formula; space group; case; method; remark; result
zinc blende ZnS; F4̄3m; substitutional Mo impurity at the Zn site (MoZn); HSE06; -; "ZPL for capture of a valence-band hole (initial charge state 0) 1.97 eV; dFC (hole capture, initial charge state 0) 0.41 eV; mean energy of the phonons coupled to hole capture by a centre of charge 0 36 meV; Huang–Rhys factor (lower bound) for hole capture in the 0 charge state 11.4; classical energy barrier for hole capture by multiphonon emission at charge 0 1.49 eV; luminescence peak if a centre of charge 0 captures a hole radiatively 1.56 eV"
Aurivillius-phase SrBi₂Ta₂O₉; Cmc2₁; substitutional Mo impurity at the Ta site (MoTa); HSE06; -; "ZPL for capture of a valence-band hole (initial charge state 0) 2.45 eV; dFC (hole capture, initial charge state 0) 0.99 eV; mean energy of the phonons coupled to hole capture by a centre of charge 0 86 meV; Huang–Rhys factor (lower bound) for hole capture in the 0 charge state 11.5; classical energy barrier for hole capture by multiphonon emission at charge 0 0.54 eV; luminescence peak if a centre of charge 0 captures a hole radiatively 1.46 eV"
MgAl2O4 spinel; Fd-3m; Ta on Al's site; DD-RSH-CAM; -; "ZPL for capture of a valence-band hole (initial charge state +1) 5.41 eV; dFC (hole capture, initial charge state +1) 1.36 eV; mean energy of the phonons coupled to hole capture by a centre of charge +1 85 meV; Huang–Rhys factor (lower bound) for hole capture in the +1 charge state 16.1; classical energy barrier for hole capture by multiphonon emission at charge +1 3.01 eV; luminescence peak if a centre of charge +1 captures a hole radiatively 4.05 eV"
ordered AlSb₀.₇₅As₀.₂₅; P4̄3m; W at an interstitial site (Wᵢ), atomically ordered alloy; HSE06; "a lower state may be missing; this method missed its lab check on levels"; "ZPL for capture of a valence-band hole (initial charge state 0) 0.76 eV; dFC (hole capture, initial charge state 0) 0.11 eV; mean energy of the phonons coupled to hole capture by a centre of charge 0 36 meV; Huang–Rhys factor (lower bound) for hole capture in the 0 charge state 3.1; classical energy barrier for hole capture by multiphonon emission at charge 0 0.93 eV; luminescence peak if a centre of charge 0 captures a hole radiatively 0.65 eV"
ordered Mg₀.₇₅Cd₀.₂₅Te; P4̄3m; substitutional Hf impurity at the Cd site (HfCd), atomically ordered alloy; r2SCAN+rVV10 with HSE06 band edges; -; "ZPL for capture of a valence-band hole (initial charge state +1) 1.48 eV; dFC (hole capture, initial charge state +1) 0.23 eV; mean energy of the phonons coupled to hole capture by a centre of charge +1 27 meV; Huang–Rhys factor (lower bound) for hole capture in the +1 charge state 8.5; classical energy barrier for hole capture by multiphonon emission at charge +1 1.69 eV; 300 K emission peak width (FWHM) for capture of a VBM hole by the +1 charge state 0.27 eV"
ordered Hf₀.₅Zr₀.₅O₂; P2₁; Cr at an interstitial site (Crᵢ), atomically ordered alloy; DD-RSH-CAM; "a lower state may be missing; this method missed its lab check on levels"; "ZPL for capture of a valence-band hole (initial charge state +2) 4.51 eV; dFC (hole capture, initial charge state +2) 2.37 eV; mean energy of the phonons coupled to hole capture by a centre of charge +2 51 meV; Huang–Rhys factor (lower bound) for hole capture in the +2 charge state 46.2; classical energy barrier for hole capture by multiphonon emission at charge +2 0.49 eV; luminescence peak if a centre of charge +2 captures a hole radiatively 2.15 eV"
ordered Ga₀.₂₅Al₀.₇₅P; P4̄3m; substitutional Rh impurity at the Al site (RhAl), atomically ordered alloy; DD-RSH-CAM; -; "ZPL (e⁻ capture at q = 0) 1.26 eV; dFC (electron capture, initial charge state 0) 0.28 eV; average phonon energy ⟨ħω⟩ for electron trapping at a defect of charge 0 35 meV; lower bound on the Huang–Rhys factor S for electron capture in charge state 0 7.9; classical activation energy for non-radiative electron capture by a centre of charge 0 0.86 eV; photoluminescence peak energy for radiative recombination of a conduction-band electron with the defect in charge state 0 0.98 eV"
InAl7N8; Cm; Sr on In's site, an ordered alloy; DD-RSH-CAM; "a charge may not be stable; this method missed its lab check on levels"; "ZPL (e⁻ capture at q = 0) 3.11 eV; dFC (electron capture, initial charge state 0) 0.90 eV; average phonon energy ⟨ħω⟩ for electron trapping at a defect of charge 0 71 meV; lower bound on the Huang–Rhys factor S for electron capture in charge state 0 12.7; classical activation energy for non-radiative electron capture by a centre of charge 0 1.35 eV; photoluminescence peak energy for radiative recombination of a conduction-band electron with the defect in charge state 0 2.21 eV"